First-principles data

- bare Cu(100), ordered monolayer of the thiol C11H25NS (R-SH → RS* + ½ H2, R = 11-aminoundecyl), 4.51 molecules per nm², 2 per cell: r²SCAN+rVV10 on rev-vdW-DF2 geometries (remark: this kind of calculation missed its lab check; without the metal adatoms that real thiolates bind; such changes were mostly too negative) change in work function on coating -2.23 eV
- hydroxylated rutile SnO2(110), with 4.7 terminal OH and 4.7 bridging OH per nm², ordered monolayer of the aminosilane C16H37NSi (O-H* + R-SiMe2(NMe2) → O-SiMe2R* + HNMe2, R = dodecyl), 2.33 molecules per nm², 1 per cell: r²SCAN+rVV10 on rev-vdW-DF2 geometries (remark: this kind of calculation missed its lab check; sensitive to the slab's thickness; such changes were mostly too negative) change in work function on coating (the step in the vacuum level, with no band bending) -0.12 eV
- clean Ir(111) single-crystal surface, ordered monolayer of the carboxylic acid C13H26O2 (R-COOH → RCOO* + ½ H2, R = dodecyl), 4.49 molecules/nm², 2 per cell: BEEF-vdW on rev-vdW-DF2 geometries (remark: this kind of calculation missed its lab check; such changes were mostly too negative) change in work function on coating -1.85 eV